The (11$\bar{2}$0) facet of Al$_{3}$SbTe$_{3}$ in #160 was studied in r2SCAN, where its surface energy equals 0.6 J/m².
The (11-20) surface of FeGa2Al6 in P-62m was studied in r2SCAN, where its surface energy equals 1.1 J/m².
Within r2SCAN+rVV10, the (101) facet of Cu$_{2}$GaAl$_{3}$P$_{2}$Se$_{4}$ in #5 is found to have a surface energy of 0.8 J/m².
Within r2SCAN, the (0001) facet of LiBC in #194 is found to have a surface energy of 1.2 J/m².
The (031) facet of Ni$_{3}$Ga$_{2}$As in #62 (spin polarization neglected) was studied in r2SCAN, where its surface energy equals 1.3 J/m².
The (110) surface of ZrTi3Mn4Fe4 in P-4m2 was studied in r2SCAN, where its surface energy equals 2.4 J/m².
Within r2SCAN, the (111) facet of MgNiPd$_{2}$ in #123 is found to have a surface energy of 1.4 J/m².
The (111) facet of NaLi$_{3}$Hg$_{2}$O$_{4}$ in #21 was studied in r2SCAN, where its surface energy equals 0.3 J/m².
The (21$\bar{1}$) facet of Ba$_{4}$Bi$_{2}$O$_{9}$ in #14 was studied in r2SCAN, where its surface energy equals 0.8 J/m².
Within r2SCAN, the (331) facet of PdGaAl in #216 is found to have a surface energy of 1.2 J/m².
The (210) facet of pyrite CoS$_{2}$ was studied in r2SCAN, where its surface energy equals 0.9 J/m².
Within r2SCAN, the (210) surface of TaNiB in Pnma (no spin) is found to have a surface energy of 3.1 J/m².
The (01-12) surface of V3Tc3MnRu in R-3m was studied in r2SCAN, where its surface energy equals 3.1 J/m².
Within r2SCAN+U, the (0001) facet of Sr$_{2}$CrOsO$_{6}$ in #148 is found to have a surface energy of 1.7 J/m².
Within r2SCAN, the (20$\bar{2}$1) facet of ScMgCF in #186 (remark: may be polar) is found to have a surface energy of 1.4 J/m².
Within r2SCAN, the (0001) facet of Mn$_{6}$PbSn in #187 is found to have a surface energy of 0.9 J/m².
The (013) facet of CuZr$_{2}$N$_{3}$ in #71 was studied in r2SCAN, where its surface energy equals 1.1 J/m².
Within r2SCAN, the (110) surface of MnFe4Al3 in I4/mmm is found to have a surface energy of 1.8 J/m².
The (02$\bar{2}$1) facet of MgGaBi in #156 was studied in r2SCAN+rVV10 (remark: perhaps lowered by a distortion), where its surface energy equals 0.3 J/m².
The (310) facet of LuMn$_{2}$Al$_{4}$ in #139 was studied in r2SCAN, where its surface energy equals 1.6 J/m².
The (001) facet of KFe$_{2}$OF$_{5}$ in #123 was studied in r2SCAN+U, where its surface energy equals 0.6 J/m².
The (001) facet of HgGeSe in #11 was studied in r2SCAN+rVV10, where its surface energy equals 0.3 J/m².
Within r2SCAN+rVV10, the (101) surface of Li2HgTe2 in I-42d is found to have a surface energy of 0.3 J/m².
The (103) facet of Ba-122 (BaFe$_{2}$As$_{2}$) was studied in PBEsol, where its surface energy equals 0.9 J/m².
Within r2SCAN, the (031) facet of Cr$_{6}$Co$_{3}$NiSi$_{2}$C$_{2}$ in #46 is found to have a surface energy of 2.8 J/m².
The (101) surface of BaMgSe2 in Pnma was studied in r2SCAN+rVV10 (remark: perhaps lowered by a distortion), where its surface energy equals 0.6 J/m².
Within r2SCAN, the (001) facet of KNaMo$_{2}$O$_{6}$ in #123 is found to have a surface energy of 1.0 J/m².
The (201) facet of LaCo$_{4}$Ru in #65 was studied in r2SCAN, where its surface energy equals 1.8 J/m².
The (110) facet of AgSbSe in #14 was studied in r2SCAN+rVV10, where its surface energy equals 0.3 J/m².
Within r2SCAN, the (011) surface of Na2Li2AgCl5 in Immm is found to have a surface energy of 0.2 J/m².
Within r2SCAN, the (100) surface of Co4As11Te in Cm is found to have a surface energy of 0.8 J/m².
Within r2SCAN+rVV10, the (33-1) surface of Mg3Te2Se in Cc is found to have a surface energy of 0.5 J/m².